DFT results

Q: What does PBEsol+D3(BJ) give for a (100)-oriented Al₂CO surface in Ima2 (7.9-Å-thick slab) (remark: doubtful: it includes the strain energy of another functional's geometry)?
A: The specific surface energy is 2.08 J m⁻².